Simulation summary

| compound | symmetry | system | theory | energy relative to the unstrained cell [meV/atom] | mean in-plane stress, positive in tension [GPa] |
|---|---|---|---|---|---|
| Ni2SiO4 | Fd-3m | -2.4% biaxial strain in the (111) plane | MACE-MPA-0 (machine-learned potential) | 16.11 | -11.63 |